Computed values

* Sb4Se3 [Pnma], at 2 gigapascals: optB88-vdW calculated minimum direct band gap 0.738 eV
* Ba2La2TeS3 [Cm]: PET-OMAD-S (machine-learned potential) bulk elastic modulus 56 GPa
* In3GaSb4 [P-43m]: BEEF-vdW G_Hill 19.32 GPa, VRH Young's modulus 48.98 GPa, c11 52.95 GPa, c12 26.29 GPa, c44 24.77 GPa, VRH Poisson's ratio 0.268
* GaAl3Sb3As [Pm]: HLE17 CBM effective mass 0.07 m₀
* Li2SrSiO4 [I-42m]: SOGGA11 calculated minimum direct band gap 6.401 eV
* Sr4Sb2O [I4mm], under biaxial strain of +2.4% in the (001) plane: r2SCAN (remark: doubtful: two programs disagree under PBEsol) static k value 30
* BeAg2SnTe4 [I-42m], +0.75% shear strain between [100] and [001]: HSE06 (remark: doubtful) calculated band gap 0.4 eV
* BN [F-43m]: DD-RSH-CAM calculated band gap 6.7 eV [measured: band gap 6.36 eV (cubic, indirect)]